Calculated properties

r²SCAN+rVV10 on rev-vdW-DF2 geometries run on clean Co(0001), ordered monolayer of the thiol C2H6S (R-SH → RS* + ½ H2, R = ethyl), surface density 3.81 molecules per nm², 1 in each cell (remark: not checked against measurements; uncertain by about 0.2 μB) finished: change in the ferromagnetic slab's spin moment on coating = 0.1 μB per molecule